| compound | symmetry | case | functional | remark | result |
|---|---|---|---|---|---|
| amorphous SiO₂ with 4.1×10¹⁴ OH/cm² | - | HfCl4 adsorbed on a full inhibitor layer of butyl(dimethylamino)dimethylsilane (bound by SiMe2(nBu)(NMe2) + H* → SiC6H15* + C2H7N; 2.1 per nm²), less one molecule per cell,, 1.45 nm² supercell | r²SCAN+rVV10 | not checked against measurements; one patch of a glass that a learned potential made; the slab has a lower form | adsorption energy of the intact molecule, negative when bound -0.93 eV |
| wet-etch step in which aqueous HF₂⁻ breaks the W-O bond of the WO₃ cluster model WO₂(OH)-OWO₂OH | - | 3 extra explicit H2O, [etchant] = 1 M, incoming ligand coordinates to the metal first | r²SCAN-D4/SMD//B3LYP-D4 | this method missed its lab check; rough, as its top isn't a saddle; the metal has fewer neighbors than in many solids, so may react far more easily than its film; the metal may hold too few waters; ωB97M-V's barriers on metals are below measured ones; forms with a further bridge, which can be much lower, were left out | activation free energy at 25 °C (largest rise from the reactants or any earlier minimum) 35.0 kJ mol⁻¹; log₁₀(k_TST/s⁻¹) per bond (25 °C, [etchant] = 1 M) 6.7 |
| TaSi₂ | P6₂22, #180 | vacancy-mediated migration of Mo, Ta-site substitutional–vacancy pair, vacancy also on the Ta site | optB86b-vdW on r²SCAN geometries | not checked against measurements; an upper bound; a lower path may be missing; activation energies built on it missed their lab check | migration energy along [001] 5.54 eV; E_m (3D), upper bound 5.63 eV; highest transition-state energy among the impurity hops, referenced to the ground-state impurity–vacancy complex 5.43 eV |
| In-doped wurtzite GaN with In on 41.7% of cation sites | - | σ = 0, Ga₂₈In₂₀N₄₈ SQS (one configuration), homogeneous P reversal, wurtzite → h-BN-like → inverted wurtzite | DFT (PBEsol) | not checked against measurements | switching barrier E_b 386.3 meV per formula unit; energy difference between the reversed and initial states at fixed dopant positions -0.3 meV per formula unit; c-axis spontaneous polarization, half the polarization change on switching 121.8 μC cm⁻² |
| gas-phase dissociative ionization e⁻ + AuMe(NH3) → AuMe + NH3⁺ + 2 e⁻ | - | - | CCSD(T)//ωB97X-D3(BJ) | not checked against measurements | 0 K thermochemical threshold energy 11.37 eV |
| gas-phase dissociative ionization e⁻ + SnH2(NCMe) → SnH2 + MeCN⁺ + 2 e⁻ | - | NCMe: acetonitrile | r²SCAN-D4//ωB97X-D3(BJ) | not checked against measurements | 0 K thermochemical threshold energy 12.36 eV |
| Cl atom loss on electron ionization of gaseous Ta(CF₃)Cl₄ leaving a rearranged Ta(CF₃)Cl₃⁺ cation and 2 free electrons | - | - | B2GP-PLYP-D3(BJ)//ωB97X-D3(BJ) | not checked against measurements | 0 K thermochemical threshold energy 10.43 eV |
| AlN | F-43m, #216 | (111) ISF | PBEsol on r²SCAN geometries | - | planar fault energy -151 mJ/m² |
| bare (110) face of molybdenum | - | reaction Ru(tmm)(CO)3 → Ru(tmm)(CO)2* + CO* (Ru(tmm)(CO)3 = tricarbonyl(trimethylenemethane)ruthenium), 1.12 nm² supercell | RPBE//r²SCAN+rVV10 | not checked against measurements | ΔE_r for forming the adsorbed products from the non-interacting reactants, with the surface annealed -2.73 eV |
| gas-phase reaction AlCl2(O2CH) → AlHCl2 + CO2 | - | - | PBE0-D3(BJ) | not checked against measurements | ΔH‡_298K for a single step 179.1 kJ mol⁻¹; entropy of activation at 298 K and 1 bar (one step) 9 J/(mol K) |
| ordered In₀.₁₂₅Al₀.₈₇₅N | Cm, #8 | Arᵢ, atomically ordered alloy | G0W0 from r²SCAN + r²SCAN relaxation energies | the carriers may be the host's own; a lower state may be missing; the host's gap may be too narrow; not converged with the cell's size; not checked against measurements | transition level ε(1+/0) measured from the VBM 2.25 eV |
| unsupported (001) nanosheet comprising 6 cationic layers of orthorhombic Pca21-HfO₂ | - | polarized along c, with F⁻ adsorbates on the positive surface and fluorine substituted for oxygen on the negative, each at a coverage of 1 per 26 Å² | r²SCAN+rVV10 | not checked against measurements | mean cation–F bond length for 2-coordinate F on the negatively polarized surface 2.13 Å; mean atoms-in-molecules (AIM) charge per F atom bonded to 2 cations at the negative (P−) polar face -0.76 e; mean cation–O bond length for 2-coordinate O on the negatively polarized surface 1.98 Å; mean atoms-in-molecules (AIM) charge per O atom bonded to 2 cations at the negative (P−) polar face -1.21 e; mean cation–O bond length for 3-coordinate O on the negatively polarized surface 2.16 Å; mean atoms-in-molecules (AIM) charge per O atom bonded to 3 cations at the negative (P−) polar face -1.35 e |
| Si(100)-(2×1), with one NH2 and one H on each dimer, and every NH2 on the same side of the row | - | band of the antisymmetric N-H stretch of weakly hydrogen-bonded NH2 bonded to Si (one mode per cell) at the reacting site after the step N-H* + SiMe3(NMe2) → N-SiMe3* + HNMe2, 1.2 nm² cell | DFT (PBEsol) | the product may have lower forms | mean length of the bonds involved in the stretch 1.024 Å |
| electron-induced loss of a singly charged oxygen cation from gas-phase HCHO leaving neutral CH₂ and 2 free electrons | - | - | PBE0-D3(BJ)//ωB97X-D3(BJ) | not checked against measurements | 0 K thermochemical threshold energy 21.31 eV |
| wurtzite AlN(0001) thin-film capacitor with its top and bottom Ta(111) electrodes shorted together | - | single-domain film of 8 cation layers, sharp interfaces, bcc Ta electrodes strained to the film lattice | PBEsol on r²SCAN+rVV10 geometries | the same calculation in r2SCAN+rVV10 missed its lab check; an electrode reconstructed; includes any change in the interface's bonding | change in electron Schottky barrier height on polarization reversal (P away from minus toward the electrode) -0.06 eV |
| MoSi₂ | I4/mmm, #139 | freestanding 1.13 nm thick membrane with (110) surface orientation, made, 5 monolayers | PBEsol + non-self-consistent spin-orbit coupling on rescaled r²SCAN geometries | - | g(E_F), electronic density of states per atom at the Fermi level 0.305 states/(eV atom) |
| amorphous In-Ga-Zn oxide (In:Ga:Zn = 4:1:1) | - | O atom (bonded to 2 In and 1 Ga; 2.95 Å from the defect) at interstitial H (charge -1; as a hydroxyl; nearest metals In at 2.3 Å, Zn at 2.4 Å, In at 2.6 Å, In at 2.7 Å and In at 3.4 Å) | DFT (r2SCAN) | such values missed their lab check; a learned potential made the glass; it may ionize in a larger cell; metals trap two of the electrons, and in HSE06 such forms are almost never as stable as charge +1; includes a lasting rearrangement of the glass | electric quadrupole coupling constant C_Q of the O-17 nucleus 3.54 MHz; η (EFG) 0.35 |
| Ru(0001), with a quarter layer of O in hcp hollows (2×2) | - | C atom (bonded to H and 2 C, and to Ru of the surface) of intact adsorbed MgCp2, coverage 0.99 per nm² | RPBE ΔSCF on r²SCAN+rVV10 geometries | its lab check passed, but had no case like this; partly dissociated, with a bond stretched by over 18% | C 1s core-electron binding energy (CEBE) from E_F on a scale anchored to one measured line 283.53 eV |
| the gas-phase reaction [ScBr3]2 → 2 ScBr3 | - | - | CCSD(T)//PBE0-D3(BJ) | not checked against measurements | dissociation enthalpy (T = 298 K) 209.0 kJ mol⁻¹ |
| alpha-Al₂O₃ | R-3c, #167 | Crᵢ, best-case growth conditions for incorporation, μ_Cr = 0 eV with the elemental standard state as zero | r²SCAN with HSE06 band edges | a lower state may be missing; the defect may not keep this charge in a larger cell; an unsure finite-size correction; not checked against measurements | formation energy at the VBM for charge state +5 -7.38 eV |
| Si dangling bond (backed by one Ge, one O and one Si) with As in place of the Si near the interface of HfO2/SiO2 on Si0.75Ge0.25(001) strained to Si | - | 0.6 Å into the Si₀.₇₅Ge₀.₂₅ from interface 1, its upper (001) face against SiO₂ | HISS | one site in one model; one charge is only metastable; the same calculation in HSE06 missed its lab check | 0/-1 trap level above the Si₀.₇₅Ge₀.₂₅ valence band edge 1.67 eV; 0/-2 trap level above the Si₀.₇₅Ge₀.₂₅ valence band edge 1.49 eV; -1/-2 trap level above the Si₀.₇₅Ge₀.₂₅ valence band edge 1.31 eV |
| H interstitial close to the Si(110)/SiO₂ interface | - | bonded to 2 Si (charge +1) or 1 Si (charge -1), 3.4 Å into Si from interface 2 | hybrid DFT (HSE06) | one site in one model; this method missed its lab check | Fermi contact coupling of 29Si at the atom carrying the most spin, charge state 0 -119.9 MHz |
| H/Si(001)-(2×1), H-covered everywhere but the reaction site | - | reaction Si2H6(g) → Si2H5* + H* (dissociative adsorption) at the two atoms of one dimer (bare Ge and bare Ge), 2.36 nm² surface cell | transition-state theory on HSE06-D3(BJ)//r²SCAN+rVV10 | r2SCAN+rVV10 missed its lab check on barriers | common logarithm of the rate constant in s⁻¹ for the adsorbed reactant to cross the barrier at 800 °C 10.1; common logarithm of the rate constant in s⁻¹ for the adsorbed reactant to cross the barrier at 1000 °C 10.4 |
| bare Cu(111) | - | reaction [C6H6N]* + Hf(OtBu)4 → OtBu* + [C6H6N]Hf(OtBu)3 (Hf(OtBu)4 = tetrakis(tert-butoxo)hafnium) at a full inhibitor layer of aniline (bound by aniline → C6H6N* + ½ H2; 5.4 per nm²), less one molecule per cell,, 1.48 nm² cell | r²SCAN+rVV10 | a surface atom is drawn up, over an unknown barrier; an inhibitor lifts off the surface, over an unknown barrier; an unconfirmed saddle | r‡(Hf–N) for the reacting atoms 2.17 Å; r‡(Hf–O) for the reacting atoms 3.71 Å; r‡(O–Cu) for the reacting atoms 1.86 Å; r‡(N–Cu) for the reacting atoms 2.06 Å |
| amorphous InGaZnO4 with 6.9 OH per nm² | - | reaction O-H* + O-SiH2Cl* → (O)2SiH2* + HCl (later ligand exchange; following O-H* + SiH2Cl2 → O-SiH2Cl* + HCl; the grafted Si is bonded to one O of the surface), 1.16 nm² cell | RPBE//r²SCAN+rVV10 | not checked against measurements; may be largely strain; one patch of a glass that a learned potential made | energy of reaction to the separated products 0.27 eV; reaction energy ΔE before by-product desorption, products adsorbed 0.47 eV; desorption energy of the volatile product -0.20 eV |
| pair of neutral O and Pt atoms in vacuum | - | zero of energy at infinitely separated atoms, lowest electronic state obtained | scalar-relativistic Hartree-Fock | not checked against measurements; lacks spin-orbit coupling, which matters here | pair interaction energy at an interatomic distance of 1.4 Å 4.005 eV; pair interaction energy at an interatomic distance of 1.5 Å 1.431 eV |
| PtBi2 | P31m | r2SCAN structure | DFT (r2SCAN) | without dispersion, so weakly bound layers or chains may lie too far apart | (ρ₀λ)_a, constant mean free path 31.6 ×10⁻¹⁶ Ω m²; ρ₀λ product along c (constant mean free path approximation) 25.4 ×10⁻¹⁶ Ω m²; ρ×λ figure of merit (constant mean free path, from the isotropic average of the conductivity tensor) 29.2 ×10⁻¹⁶ Ω m² |
| amorphous SiO₂ with one OH group per six Si atoms (Si₃₆O₇₅H₆ model) | - | reaction Si-O + H2 → Si-H + H-O of one molecule with one Si-O bond, scission of one 1.63 Å bond chosen for its low-energy product, with 4 O around the attacked silicon and 2 Si subtending 125° at the leaving oxygen | transition-state theory on r²SCAN+rVV10 | not checked against measurements; the glass is a bond-switching model; may be several orders of magnitude too high; no tunnelling or back reaction | log10 of the rate constant in s⁻¹ from the pre-reaction complex at 25 °C -26.9; reaction rate per bond at 25 °C in equilibrium with a gas reservoir at 1 bar (log10 of the value in s⁻¹) -37.3 |
| unsupported (011) nanosheet comprising 8 cationic layers of orthorhombic Pca21-Hf₀.₅Zr₀.₅O₂ | - | polar axis along c, alternating Hf and Zr planes, 1 NH₂⁻ adsorbed on the positive surface and 1 H⁺ on the negative surface per 37 Å² cell | r²SCAN+rVV10 | not checked against measurements | Δd_7,8/d_bulk (cation layers counted from the positive-polarization face) -9.5 % |
| Sn atom inserted into amorphous Ta₅₀Si₂₀N₃₀ | - | relaxed from the largest voids, site-averaged | PBEsol on r²SCAN geometries | the same calculation in r2SCAN missed its lab check; a learned potential made the glass; single hops understate the barrier to diffusion | minimum single-hop barrier 1.81 eV; dissolution energy at the saddle point of the lowest-barrier hop, relative to bulk Sn 3.46 eV |
| amorphous mixed oxide of indium, gallium and zinc in the atomic proportions 10:1:1 | - | O atom (bonded to 4 In at 2.10 to 2.30 Å), pristine structure from quench run 3 | HSE06 on r²SCAN geometries | such values missed their lab check; a learned potential made the glass | electric quadrupole coupling constant C_Q of the O-17 nucleus 2.69 MHz |
| gas-phase reaction Hf(NEt2)4 + H2S → Hf(NEt2)3(SH) + HNEt2 | - | - | PBE0-D3(BJ) | - | size of the imaginary frequency along the reaction coordinate at the transition state 466 cm-1; S-H distance of the breaking bond at the TS 1.510 Å; Hf-N distance of the breaking bond at the TS 2.141 Å; forming N-H bond length in the transition state 1.492 Å; forming Hf-S bond length in the transition state 3.265 Å |